Simulation summary

compound & space group & system & method & remark & result \\
\hline
CoZnOTe & P3m1 & - & DFT (PBEsol) & - & net magnetization 0.60 μB per atom \\
rhombohedral Cd2SbBr & R-3m, #166 & - & DFT (PBEsol) & - & electronic density of states near the Fermi level (within about 0.2 eV) 0.269 states/eV per atom; average Fermi velocity 7.011 10⁵ m/s \\
tetragonal CdSnO2 & P4mm, #99 & - & DFT (LDA) & doubtful: it includes the strain energy of another functional's geometry & E_form -1.17 eV per atom \\
rhombohedral Li2TaNbO6 & R3, #146 & biaxial ε∥ = +2%, (0001) plane & HSE06@PBE & - & computed smallest valence-to-conduction band gap at the same k-point 5.433 eV \\